First-principles data

| formula | space group | case | theory | remark | result | lab value |
|---|---|---|---|---|---|---|
| trigonal Sn₂GeSTe₂ (112̄0) surface | P3m1, no. 156 | slab thickness = 8.4 Å | r²SCAN | - | computed band gap Eg 0.78 eV | - |
| Sb2S3 | R-3m | sheet, 2 layers | HSE06@PBE | - | computed band gap Eg 0.85 eV | bulk Sb2S3 (orthorhombic): band gap = 1.7 eV (0 K, approximate) |
| trigonal ZrPCl | P3m1, no. 156 | sheet, 3 layers thick | LDA | doubtful | electron affinity (EA) 3.91 eV | - |
| chalcopyrite MgSiAs₂ (110) surface | I4̄2d, no. 122 | slab thickness = 4.2 Å | revPBE+D3(BJ) | - | ionisation energy 5.19 eV | - |
| monoclinic Fe₅Co₂ (110) surface | C2/m, no. 12 | slab thickness = 11.5 Å | GGA-PBEsol | - | electron work function 4.59 eV | - |
| fluorite-type CoSi₂ (110) surface | Fm3̄m, no. 225 | slab thickness = 7.6 Å | GGA-PBE | - | electron work function 4.95 eV | CoSi2 (Fm-3m): work function = 4.4 eV (approximate mid-value of reported values) |
| cubic BaPtAs (001) surface | - | slab thickness = 10.2 Å | GGA-PBE | - | ⟨dNN⟩ 2.713 angstrom; geometric slab thickness excluding atomic radii 9.319 angstrom; minimum nearest-neighbour distance 2.410 angstrom | - |
| WIrO4 | P-421m | (100) surface, 9.2 Å film | CHGNet 0.3.0 (machine-learned potential) | - | surface energy γ 0.89 J m-2 | - |
| Bi2Sb2Se3Te3 | Cm | - | WC | doubtful: it includes the strain energy of another functional's geometry | enthalpy of formation -0.19 eV atom⁻¹ | - |
| tetragonal KMgP | P4/nmm, no. 129 | neutral interstitial P, 24-atom cell, chemical potentials of the pure elements | r²SCAN | doubtful: it includes the strain energy of another functional's geometry | formation energy 2.04 eV | - |
| trigonal Pd₂AgSn₂ | P3m1, no. 156 | - | r²SCAN | - | mean density of states in a window of roughly ±0.2 eV centred on EF 0.292 states/eV per atom | - |
| tetragonal IrO₂ (100) surface | P4₂/mnm, no. 136 | slab thickness = 6.8 Å | GGA-PBEsol | doubtful: it includes the strain energy of another functional's geometry | surface energy γ 2.31 J m-2 | - |